[ωB97M-V/C-PCM//B3LYP-D4] F⁻ attack on Si(SiH3)F2–H (molecular model of silicon) in water with rupture of the Si–H bond, 3 added explicit waters, c(etchant) = 1 mol/L, along the associative path (remark: this method missed its lab check; the change with temperature is unreliable): log10 of the reaction rate per bond in 1/s from the Eyring equation at 80 °C with 1 M etchant = -0.6
[LC-ωPBE-D3(BJ)/SMD//B3LYP-D4] neutral Ga–As bond hydrolysis in Ga(OH)2(H2O)–AsH2 (GaAs cluster model) in water, no further explicit waters, etchant at 1 mol/L, hydrolysis (remark: this method missed its lab check; the change with temperature is unreliable; the metal has fewer neighbors than in many solids, so may react far more easily than its film; the metal may hold too few waters; ωB97M-V's barriers on metals are below measured ones): log₁₀(k_TST/s⁻¹) per bond (pure H₂O, 80 °C) = -0.4, log₁₀(k_TST/s⁻¹) per bond (pure H₂O, 160 °C) = 1.1
[LC-ωPBE-D3(BJ)/SMD//B3LYP-D4] Y-O bond breaking by HF(aq) in Y2O3 modeled as an Y(OH)F(H2O)-OY(OH)2(H2O) cluster, extra explicit waters: 3, etchant: 1 M, path: new group binds to the metal first (remark: this method missed its lab check; the change with temperature is unreliable; another path, with a much lower barrier, may be taken instead; the metal has fewer neighbors than in many solids, so may react far more easily than its film; the metal may hold too few waters; ωB97M-V's barriers on metals are below measured ones; forms with a further bridge, which can be much lower, were left out): log10 of the reaction rate per bond in 1/s from the Eyring equation at 80 °C with 1 M etchant = 6.7
[r2SCAN-D4/SMD//B3LYP-D4] OH⁻-mediated Sn–O bond scission in the SnO2 model cluster Sn(OH)3-OSn(OH)3 in water, reactants plus 6 explicit H2O, etchant conc. 1 M, hydrolysis route (remark: this method missed its lab check; the change with temperature is unreliable; rough, as its top isn't a saddle; the metal has fewer neighbors than in many solids, so may react far more easily than its film; the metal may hold too few waters; ωB97M-V's barriers on metals are below measured ones; forms with a further bridge, which can be much lower, were left out): log10 of the reaction rate per bond in 1/s from the Eyring equation at 80 °C with 1 M etchant = 7.6
[r2SCAN-D4/SMD//B3LYP-D4] H2O2-induced Zr–N bond breaking without O–O dissociation at an oxidized zirconium nitride surface in water (cluster model: Zr(OH)3-NHZr(OH)3), extra explicit waters: 3, etchant: 1 M, path: new group binds to the metal first (remark: this method missed its lab check; the change with temperature is unreliable; the metal has fewer neighbors than in many solids, so may react far more easily than its film; the metal may hold too few waters; ωB97M-V's barriers on metals are below measured ones; forms with a further bridge, which can be much lower, were left out): log10 of the reaction rate per bond in 1/s from the Eyring equation at 80 °C with 1 M etchant = 5.9
[PBE0-D3(BJ)/SMD//B3LYP-D4] aqueous cleavage of the Ti-N bond of Ti(NH2)3-NHTi(NH2)3 (a cluster model of a nitrogen-rich nitride of Ti) by HO2⁻ (keeping its O-O bond), 3 extra explicit H2O, [etchant] = 1 M, direct route, no adduct (remark: this method missed its lab check; the change with temperature is unreliable; the metal has fewer neighbors than in many solids, so may react far more easily than its film; the metal may hold too few waters; ωB97M-V's barriers on metals are below measured ones; forms with a further bridge, which can be much lower, were left out): log10 of the reaction rate per bond in 1/s from the Eyring equation at 80 °C with 1 M etchant = 8.3
[LC-ωPBE-D3(BJ)/SMD//B3LYP-D4] aqueous cleavage of the Si-C bond of Si(OH)3-C≡CH (a cluster model of a low-k film, as made or after a plasma) by F⁻, 3 added explicit waters, c(etchant) = 1 mol/L, along the associative path (remark: this method missed its lab check; the change with temperature is unreliable; B3LYP-D4 and ωB97M-V disagree, so the saddle may be misplaced): log10 of the reaction rate per bond in 1/s from the Eyring equation at 80 °C with 1 M etchant = 1.7
[LC-ωPBE-D3(BJ)/SMD//B3LYP-D4] HF2⁻-induced Ge–Ge cleavage of GeH2F-GeH3 in water (cluster model for Ge), 3 added explicit waters, c(etchant) = 1 mol/L, along the associative path (remark: this method missed its lab check; the change with temperature is unreliable; ωB97M-V's barriers for Ge and SiGe are far above those from measured etch rates): log10 of the reaction rate per bond in 1/s from the Eyring equation at 80 °C with 1 M etchant = -10.9
[LC-ωPBE-D3(BJ)/SMD//B3LYP-D4] aqueous-phase Si–O bond scission by HF in the Si model cluster SiH(SiH3)2-OH, 3 added explicit waters, c(etchant) = 1 mol/L, along the associative path (remark: this method missed its lab check; the change with temperature is unreliable): log10 of the reaction rate per bond in 1/s from the Eyring equation at 80 °C with 1 M etchant = 2.4
[LC-ωPBE-D3(BJ)/SMD//B3LYP-D4] wet-chemical Ge-H bond oxidation by aqueous H2O2 in a GeH(SiH3)F-H cluster representing SiGe, 3 additional explicit water molecules, 1 M etchant, stepwise oxidation (remark: this method missed its lab check; the change with temperature is unreliable; ωB97M-V's barriers for Ge and SiGe are far above those from measured etch rates): log10 of the reaction rate per bond in 1/s from the Eyring equation at 80 °C with 1 M etchant = -12.4
[ωB97M-V/C-PCM//B3LYP-D4] H2PO4⁻-mediated Si–N bond breaking in the Si(OH)3-NH2 cluster model of silicon nitride in water, 3 added explicit waters, c(etchant) = 1 mol/L, along the associative path (remark: this method missed its lab check; the change with temperature is unreliable; ωB97M-V's Si-N barriers are far below those from measured etch rates): log10 of the reaction rate per bond in 1/s from the Eyring equation at 80 °C with 1 M etchant = 7.5, log10 of the reaction rate per bond in 1/s from the Eyring equation at 160 °C with 1 M etchant = 6.6
[LC-ωPBE-D3(BJ)/SMD//B3LYP-D4] Ge–Ge bond cleavage by water in the Ge cluster model GeH(GeH3)2-GeH3 in the aqueous phase, direct mechanism in pure water, no adduct, 3 extra explicit H2O (remark: this method missed its lab check; the change with temperature is unreliable; rough, as its top isn't a saddle; ωB97M-V's barriers for Ge and SiGe are far above those from measured etch rates): log₁₀(k_TST/s⁻¹) per bond (pure H₂O, 80 °C) = -16.4, log₁₀(k_TST/s⁻¹) per bond (pure H₂O, 160 °C) = -12.3